Simulation summary

Crystal	Symmetry	Case	Method	Remark	Result	experiment
ZnPtAs	F-43m	-	r2SCAN	doubtful: two programs disagree under PBEsol	electron-phonon interaction constant lambda 1.245	-
ordered Mg0.5Zn0.5Sr	Fm-3m	-	r2SCAN	-	electron-phonon interaction constant lambda 0.462; electronic mean free path at T = 300 K 5.012 nm	-
orthorhombic nickel germanide	-	-3% uniaxial strain along [010]	PBEsol	-	electron-phonon interaction constant lambda 0.233; electronic mean free path at T = 300 K 12.16 nm	-
MoV2N	C2/m	-	r2SCAN	-	electron-phonon interaction constant lambda 0.669; electronic mean free path at T = 300 K 3.366 nm	-
ScInZr2C4	Cmmm	-	r2SCAN	-	electron-phonon interaction constant lambda 0.440; electronic mean free path at T = 300 K 4.839 nm	-
TaNb6Ag	Pm-3	-	PBEsol	doubtful	electron-phonon interaction constant lambda 1.549; electronic mean free path at T = 300 K 0.870 nm	-
HfZrO	P3m1	+1.2% shear strain between [0001] and [1-100]	PBEsol	-	electron-phonon interaction constant lambda 0.342; electronic mean free path at T = 300 K 7.507 nm	-
Ti3Ga	Pm-3n	-	PBEsol	-	electron-phonon interaction constant lambda 0.627; electronic mean free path at T = 300 K 2.179 nm	-
TaRuAl	Cmcm	-	r2SCAN	-	electron-phonon interaction constant lambda 0.571; electronic mean free path at T = 300 K 6.436 nm	-
PdSiTe	F-43m	on the lattice of PdGeTe	PBEsol	-	electron-phonon interaction constant lambda 0.221; electronic mean free path at T = 300 K 10.05 nm	-
L21 YCu2In	-	-	r2SCAN	doubtful: two programs disagree under PBEsol	electron-phonon interaction constant lambda 0.358	-
BaSrGaGe	Amm2	-	PBEsol	doubtful	electron-phonon interaction constant lambda 0.372; electronic mean free path at T = 300 K 3.421 nm	-
Ti2TaGe2Si4	C222	-	r2SCAN	-	electron-phonon interaction constant lambda 0.263; electronic mean free path at T = 300 K 13.57 nm	-
rock salt tantalum carbide	-	-	PBEsol	-	electron-phonon interaction constant lambda 0.768; electronic mean free path at T = 300 K 4.706 nm	electron–phonon coupling constant = 0.62
Y2PtP	Amm2	on the lattice of Ca2PtP	PBEsol	-	electron-phonon interaction constant lambda 0.485; electronic mean free path at T = 300 K 3.469 nm	-
NbMo5	Cmmm	on the lattice of VMo5	r2SCAN	-	electron-phonon interaction constant lambda 0.306; electronic mean free path at T = 300 K 16.51 nm	-
TaWTi	Amm2	-	r2SCAN	-	electron-phonon interaction constant lambda 0.709; electronic mean free path at T = 300 K 3.520 nm	-
TiMo2B4	Immm	-	r2SCAN	-	electron-phonon interaction constant lambda 0.448; electronic mean free path at T = 300 K 7.867 nm	-
CuNiP	F-43m	-	r2SCAN	-	electron-phonon interaction constant lambda 0.340; electronic mean free path at T = 300 K 8.443 nm	-
IrRu7	Fm-3m	-	r2SCAN	-	electron-phonon interaction constant lambda 0.751; electronic mean free path at T = 300 K 5.400 nm	-
FeB-type TiSi	Pnma	+1% biaxial strain in the (001) plane	PBEsol	-	electron-phonon interaction constant lambda 0.118; electronic mean free path at T = 300 K 15.23 nm	-
Pt3Cu	Cmmm	-	r2SCAN	-	electron-phonon interaction constant lambda 0.288; electronic mean free path at T = 300 K 10.86 nm	-
TaWRu4Pt2	C2/m	-	r2SCAN	-	electron-phonon interaction constant lambda 0.438; electronic mean free path at T = 300 K 6.685 nm	-
TiNb2TaC4	Pmmm	-	r2SCAN	-	electron-phonon interaction constant lambda 0.726; electronic mean free path at T = 300 K 4.402 nm	-
ZrSc	Pmma	1 + 1 superlattice	PBEsol	-	electron-phonon interaction constant lambda 0.906; electronic mean free path at T = 300 K 2.126 nm	-
BaY	Pmmn	-	PBEsol	-	electron-phonon interaction constant lambda 0.640; electronic mean free path at T = 300 K 2.006 nm	-
VWCN	P3m1	+1.6% uniaxial strain along [11-20]	r2SCAN	doubtful	electron-phonon interaction constant lambda 0.105; electronic mean free path at T = 300 K 17.42 nm	-
MgAuSn	F-43m	on the lattice of MgCuSn	PBEsol	-	electron-phonon interaction constant lambda 0.248; electronic mean free path at T = 300 K 22.66 nm	-
TiW2MoSi8	Pmmm	-	r2SCAN	-	electron-phonon interaction constant lambda 0.210; electronic mean free path at T = 300 K 12.53 nm	-
TiNb2Al9	Fmmm	-	r2SCAN	-	electron-phonon interaction constant lambda 0.153; electronic mean free path at T = 300 K 14.60 nm	-
CoInSb	F-43m	-	r2SCAN	-	electron-phonon interaction constant lambda 0.408; electronic mean free path at T = 300 K 6.440 nm	-
BaZn	Pm-3m	-	r2SCAN	-	electron-phonon interaction constant lambda 0.554; electronic mean free path at T = 300 K 5.426 nm	-